First-principles data

Q: What does r2SCAN give for In_Cd (site 2 of 4) in Cd4S3Te3Zn2 [No. 156] (1 of 12 replaced)?
A: The length of lattice vector a is 4.310 Å, the lattice parameter c is 21.05 Å, the ⟨d⟩ from the doped site to its 4 NNs is 2.747 Å and the volume change per atom is 0.973 %.

Task: estimate the r2SCAN result for V_Ba (q = 0) in orthorhombic BaO3Ti (30-atom simulation cell).
Answer: average outward relaxation of the first-neighbor shell around the defect 0.037 Å and maximum atomic displacement in the host lattice 0.098 Å

Q: What does r2SCAN+SOC give for I_S in BaCu3S3 [No. 148] (1 of 12 replaced) (remark: doubtful: it includes the strain energy of another functional's geometry)?
A: The substitution energy E_sub is 0.1 eV.

Q: What does LDA give for Pd4Sr2Zn5 [No. 69]?
A: The average DOS within approximately ±0.4 eV of the Fermi level is 0.355 states/eV per atom.

Q: What does r2SCAN give for Ba5O5SSr [No. 8]?
A: The V/N is 22 Å3/atom.

Q: What does LDA give for the AuY2Zn(110) surface [No. 225] (10.0 Å thick layer) (remark: doubtful: it includes the strain energy of another functional's geometry)?
A: The surface formation energy is 1.2 J m⁻².

Q: What does SevenNet-l3i5 (machine-learned potential) give for Ga2OSc4 [No. 139]?
A: The V/N is 19 Å3/atom.

Q: What does PBEsol+D3 give for As substituting for P (site 2 of 4) in In5AlP4Sb2 [P1] (1 in 8) (remark: doubtful: it includes the strain energy of another functional's geometry)?
A: The substitution energy E_sub is 0.0 eV.

Task: estimate the r2SCAN result for P substituting for O in Sr3ScCrO6 [R-3c] (1 in 24) (remark: not the ground state).
Answer: length of lattice vector a 9.808 Å, lattice parameter c 11.02 Å, ⟨d⟩ from the doped site to its 2 NNs 2.386 Å and volume change per atom 3.291 %

Q: What does r2SCAN+D3(BJ) give for a neutral S interstitial in In3GaSe2S2 [Cm] (24-atom cell)?
A: The maximum atomic displacement in the host lattice is 1.103 Å.

Q: What does LDA give for the GeTe(100) surface [No. 83] (11.1 Å thick layer) (remark: doubtful: it includes the strain energy of another functional's geometry)?
A: The surface formation energy is 0.2 J m⁻².

Task: estimate the HSE06 result for Ta3V3CrGa [R3].
Answer: theoretical bandgap energy 0.0 eV

Q: What does vdW-DF-cx give for Al2BaGe2La [No. 164]?
A: The average DOS within approximately ±0.4 eV of the Fermi level is 0.447 states/eV per atom.

Q: What does r2SCAN give for Ga_Si (site 1 of 2) in Ge2SiSn [No. 115] (1 of 8 replaced)?
A: The substitution energy E_sub is 0.0 eV.

Q: What does PET-OMat-S (machine-learned potential) give for Au_Sc (q = 0) in Al2Au4MgSc [No. 166] (32-atom supercell, elemental reference states)?
A: The E_form is 2.1 eV.

Q: What does r2SCAN give for Ca2Ga2Sr [No. 127] (remark: doubtful: it includes the strain energy of another functional's geometry)?
A: The formation energy from the elements is -0.4 eV atom⁻¹.

Task: estimate the HISS result for the N5Ti6(110) surface [No. 12] (12.8 Å thick layer).
Answer: average DOS within approximately ±0.2 eV of the Fermi level 0.353 states/eV per atom

Task: estimate the r2SCAN result for Co_Ge in GeS2Sc3 [No. 164] (1 of 4 replaced).
Answer: average DOS within approximately ±0.4 eV of the Fermi level 0.477 states/eV per atom

Q: What does HSE06 give for Ge_Sb in Ba2LaO6Sb [No. 12] (1 of 4 replaced) (remark: doubtful: it includes the strain energy of another functional's geometry)?
A: The substitution energy E_sub is 2.5 eV.

Task: estimate the PBEsol result for a neutral Sb vacancy (site 1 of 2) in Mn4SnSb3 [P-6m2] (32-atom cell, from the pure elements).
Answer: E_form 3.1 eV

Q: What does LDA give for RbSbSr [No. 129]?
A: The CBM effective mass is 0.20 m_0.

Q: What does HSE06 give for the AgInSrZn2(100) surface [No. 44] (4.3 Å thick layer)?
A: The average DOS within approximately ±0.2 eV of the Fermi level is 0.559 states/eV per atom.

Q: What does r2SCAN+D3(BJ) give for BiSiTe3 [No. 162]?
A: The hole effective mass m_h* harmonically averaged over directions is 0.662 m_0.

Q: What does r2SCAN give for the Ga3V(100) surface [No. 139] (5.5 Å thick layer) (remark: doubtful: the cell may not be fully relaxed)?
A: The mean distance to the closest neighbouring atom is 2.663 Å, the distance between the top and bottom atomic planes of the slab is 3.955 Å and the min. internuclear distance is 2.555 Å.

Q: What does PBEsol give for the (10-10) surface of W2Fe3Si [P63/mmc] (8.1 Å film)?
A: The mean distance to the closest neighbouring atom is 2.406 Å, the distance between the top and bottom atomic planes of the slab is 6.990 Å and the min. internuclear distance is 2.198 Å.

Q: What does LC-ωPBE give for V_Zn (q = 0) in LaPSZn [No. 166] (32-atom simulation cell) (remark: doubtful)?
A: The theoretical width of the largest electronic gap close to E_F is 3.678 eV, the net spin magnetic moment per cell is 2 μ_B and the highest spin moment of any atom is 0.359 μ_B.

Task: estimate the HSE06 result for the AgBa2Sr(100) surface [No. 62] (4.2 Å thick layer).
Answer: theoretical bandgap energy 0.0 eV

Q: What does r2SCAN-L give for As_Ge in GeI2La2 [No. 166] (1 of 7 replaced)?
A: The theoretical width of the largest electronic gap close to E_F is 0.492 eV and the theoretical occupied-unoccupied gap is 0.000 eV.

Q: What does r2SCAN+D3(BJ)-ATM give for the As2CdSr2(100) surface [No. 36] (4.4 Å thick layer)?
A: The electron affinity (EA) is 2.7 eV.

Task: estimate the r2SCAN result for V_N (q = 0) (site 3 of 7) in AlGa6N7 [No. 8] (28-atom simulation cell).
Answer: theoretical occupied-unoccupied gap 0.000 eV

Task: estimate the r2SCAN result for HfNZr4 [No. 2].
Answer: average DOS within approximately ±0.4 eV of the Fermi level 0.766 states/eV per atom

Q: What does r2SCAN give for P_O (site 8 of 8) in HfNbO8Ti2 [No. 25] (1 of 16 replaced)?
A: The length of lattice vector a is 3.900 Å, the lattice constant b is 3.843 Å, the lattice parameter c is 10.20 Å, the ⟨d⟩ from the doped site to its 3 NNs is 2.430 Å and the volume change per atom is 1.815 %.